Computed values

| formula | space group | case | functional | remark | result |
|---|---|---|---|---|---|
| amorphous InGaZnO4 (cooled at 3 K/ps) | - | O atom (bonded to 1 In and 2 Ga; 3.84 Å from the defect) at interstitial H (charge +1; as a hydroxyl; nearest metals Zn at 2.6 Å, Ga at 2.6 Å, Zn at 2.7 Å, In at 2.8 Å and In at 3.2 Å) | r2SCAN | such values missed their lab check; a learned potential made the glass; includes a lasting rearrangement of the glass | quadrupole coupling C_Q of ¹⁷O 5.75 MHz; field-gradient asymmetry η 0.50 |
| polar orthorhombic HfO2 | Pca2_1, orthorhombic | defect pair of a H interstitial and a F substitutional on O, energetically preferred configuration in each charge state | HSE06 | the pair may not be bound; it may have changed its form; not checked against measurements | transition level above the valence band top at -2% biaxial strain in the (001) plane (+2/0) 3.732 eV |
| amorphous SiO2 surface with an OH density of 4.1 nm⁻² | - | reaction O-[C3H9Si]* + WCl5 → O-WCl4* + [C3H9Si]Cl at a full inhibitor layer of (dimethylamino)trimethylsilane (bound by SiMe3(NMe2) + H* → SiC3H9* + C2H7N; 2.8 per nm²), less one molecule per cell,, slab cell with a surface area of 1.45 nm² | r2SCAN+rVV10 | not checked against measurements; an unconfirmed saddle; one patch of a glass that a learned potential made; the slab has a lower form | transition-state energy (relative to the separated reactants) 0.89 eV; activation barrier (from the adsorbed state) 1.76 eV |
| hexagonal Ru | P6_3/mmc, hexagonal | stretched along [0001] with all other stress components relaxed to a constant 2 GPa hydrostatic tension, stress and strain in excess of their hydrostatic values | RPBE | past the first instability in r2SCAN | true tensile stress (at 7.5% tensile strain) 30.9 GPa; true tensile stress (at 10% tensile strain) 37.7 GPa; true tensile stress (at 12.5% tensile strain) 42.5 GPa; true tensile stress (at 15% tensile strain) 44.9 GPa; true tensile stress (at 17.5% tensile strain) 45.3 GPa; true tensile stress (at 20% tensile strain) 44.7 GPa |